First-principles data

- SnTaNbS5O (Cm): revTPSS (remark: doubtful: it includes the strain energy of another functional's geometry) energy of mixing from SnTaNbO6 and SnTaNbS6 in the Cm structure 13.89 meV/atom
- SnTaNbS4O2 (Cm): DFT (LDA) (remark: doubtful: it includes the strain energy of another functional's geometry) energy of mixing from SnTaNbO6 and SnTaNbS6 in the Cm structure -70.17 meV/atom
- SnTaNbSO5 (Cm): DFT-r2SCAN (remark: doubtful: the cell and its end members may not have kept one structure) energy of mixing from SnTaNbO6 and SnTaNbS6 in the Cm structure 18.09 meV/atom